Simulation summary

centrosymmetric orthorhombic (Pbcn) HfO2 with Ba dopants on 3.12% of the metal sites and dopant-compensating vacancies on 1.56% of the O sites, epitaxial constraint: polar phase (001), biaxial strain 0%, orientation of lowest energy for this phase, 1 SQS, Hf31BaO63 / GGA-PBEsol (remark: not checked against measurements) / computed band gap (counting any defect levels): 4.0 eV